Relaxed structures from a DFT study of Al(N(CH3)2)3 adsorbed on Al/Rh-terminated RhAl(110)

They can include metastable forms and reference structures, such as a clean host or a free molecule. Learned potentials proposed many of the starting structures, and made any amorphous part.

A slab (Al57C6H18N3Rh56), relaxed in rev-vdW-DF2 with the first 56 atoms held:
140
Lattice="14.6469 0 0 -4.8823 12.0831 0 0 0 25" pbc="T T F"
Al 3.662 0 6
Al 10.985 0 6
Rh 1.221 0.863 6
Rh 8.544 0.863 6
Al 6.103 1.726 6
Al 13.426 1.726 6
Rh 3.662 2.589 6
Rh 10.985 2.589 6
Al 1.221 3.452 6
Al 8.544 3.452 6
Rh -1.221 4.315 6
Rh 6.103 4.315 6
Al 3.662 5.178 6
Al 10.985 5.178 6
Rh 1.221 6.042 6
Rh 8.544 6.042 6
Al -1.221 6.905 6
Al 6.103 6.905 6
Rh 3.662 7.768 6
Rh 10.985 7.768 6
Al 1.221 8.631 6
Al 8.544 8.631 6
Rh -1.221 9.494 6
Rh 6.103 9.494 6
Al -3.662 10.357 6
Al 3.662 10.357 6
Rh 1.221 11.22 6
Rh 8.544 11.22 6
Al 0 0 8.114
Al 7.323 0 8.114
Rh 4.882 0.863 8.114
Rh 12.206 0.863 8.114
Al 2.441 1.726 8.114
Al 9.765 1.726 8.114
Rh 0 2.589 8.114
Rh 7.323 2.589 8.114
Al 4.882 3.452 8.114
Al 12.206 3.452 8.114
Rh 2.441 4.315 8.114
Rh 9.765 4.315 8.114
Al 0 5.178 8.114
Al 7.323 5.178 8.114
Rh -2.441 6.042 8.114
Rh 4.882 6.042 8.114
Al 2.441 6.905 8.114
Al 9.765 6.905 8.114
Rh 0 7.768 8.114
Rh 7.323 7.768 8.114
Al -2.441 8.631 8.114
Al 4.882 8.631 8.114
Rh 2.441 9.494 8.114
Rh 9.765 9.494 8.114
Al 0 10.357 8.114
Al 7.323 10.357 8.114
Rh -2.441 11.22 8.114
Rh 4.882 11.22 8.114
Al 3.664 -0.001 10.224
Al 10.997 0.003 10.239
Rh 1.214 0.864 10.183
Rh 8.548 0.864 10.184
Al 6.107 1.726 10.24
Al 13.432 1.716 10.245
Rh 3.666 2.591 10.182
Rh 10.982 2.599 10.177
Al 1.218 3.446 10.24
Al 8.547 3.453 10.242
Rh -1.217 4.31 10.173
Rh 6.101 4.316 10.186
Al 3.658 5.178 10.239
Al 10.989 5.19 10.238
Rh 1.219 6.038 10.18
Rh 8.539 6.042 10.189
Al -1.23 6.911 10.243
Al 6.099 6.904 10.247
Rh 3.658 7.766 10.186
Rh 10.986 7.776 10.171
Al 1.213 8.627 10.242
Al 8.523 8.618 10.207
Rh -1.222 9.486 10.183
Rh 6.1 9.49 10.189
Al -3.649 10.366 10.229
Al 3.662 10.358 10.242
Rh 1.226 11.221 10.184
Rh 8.552 11.22 10.171
Rh 4.883 0.859 12.239
Rh 12.223 0.869 12.239
Rh -0.001 2.566 12.247
Rh 7.327 2.587 12.248
Rh 2.439 4.316 12.245
Rh 9.768 4.327 12.245
Rh 4.873 6.039 12.248
Rh -2.433 6.057 12.237
Rh -0.027 7.769 12.248
Rh 2.439 9.492 12.247
Rh 9.759 9.491 12.211
Rh -2.441 11.218 12.207
Rh 4.895 11.221 12.244
Rh 7.33 7.773 12.252
Al 2.425 1.717 12.375
Al 9.783 1.731 12.411
Al 4.879 3.443 12.415
Al 12.212 3.465 12.401
Al -0.005 5.163 12.405
Al 7.328 5.178 12.405
Al 2.413 6.906 12.413
Al 9.798 6.938 12.39
Al 4.881 8.638 12.407
Al -0.015 10.34 12.378
Al 7.365 10.38 12.394
Al 2.447 12.08 12.418
Al -2.479 8.636 12.859
Al 9.759 12.048 12.853
H 7.611 7.948 14.627
Al 10.065 9.715 14.636
N -2.764 8.892 14.869
N 9.91 11.703 14.867
H 2.189 0.207 14.965
H -1.507 10.607 14.981
H 10.947 6.991 15.16
H 7.804 11.484 15.168
H 13.315 1.051 15.429
H 1.034 1.47 15.444
H -1.937 7.011 15.44
C 1.242 0.386 15.494
H -0.726 9.086 15.467
C -1.672 9.656 15.508
C -2.871 7.587 15.569
C 8.651 12.06 15.568
C 7.831 8.092 15.708
N 8.971 8.953 15.887
H 7.988 7.08 16.142
H 6.91 8.508 16.172
H 1.367 0.106 16.556
H -3.054 7.735 16.647
H -1.902 9.869 16.567
H 8.73 11.849 16.648
C 9.255 9.172 17.291
H 10.133 9.828 17.425
H 9.469 8.223 17.829
H 8.403 9.651 17.82
